Simulation summary

TaPtAl in Imma by HSE06 → V/N 15.5 Å³/atom